{"formula": "Mg2Na2PAs", "sg": "P4mm, No. 99", "xc": "PET-MAD-S 1.6 (machine-learned potential)", "bulk modulus B_0 [GPa]": 40}
{"formula": "potassium cadmium indium selenide KCd2InSe4", "sg": "I-42m, No. 121", "case": "+1% biaxial strain in the (001) plane", "xc": "MACE-MPA-0 (machine-learned potential)", "remark": "doubtful: it relaxed to a cell whose proportions differ from the given one's by over 8%", "volume per atom [Å3/atom]": 33}
{"formula": "aluminum tantalate", "sg": "F-43m, No. 216", "xc": "PBEsol+U", "remark": "without LO-TO splitting", "highest-frequency Γ mode without LO–TO splitting [cm⁻¹]": 1048}
{"formula": "indium gallium phosphide In3Ga5P8", "sg": "R3m, No. 160", "xc": "hybrid DFT (HSE06)", "calculated minimum direct energy gap [eV]": 1.694}
{"formula": "CdZn5Se6", "sg": "P3m1", "xc": "DFT (r2SCAN)", "remark": "without LO-TO splitting", "highest-frequency Γ mode without LO–TO splitting [cm⁻¹]": 242}
{"formula": "cubic mercury telluride", "sg": "F-43m, No. 216", "case": "+1.2% biaxial strain in the (001) plane", "xc": "rVV10", "strain-induced change in total energy [meV/atom]": 0.816, "mean in-plane stress (negative in compression) [GPa]": 0.305}
{"formula": "calcium cyanamide", "sg": "P6_3/mmc, No. 194", "xc": "DFT (PBEsol)", "frequency of the lowest Γ-point optical mode (negative values denote imaginary frequencies) [cm⁻¹]": 38.36}
{"formula": "strontium calcium ruthenium hydride SrCaRuH6", "sg": "F-43m, No. 216", "xc": "RS-DDH", "calculated E_g [eV]": 4.5}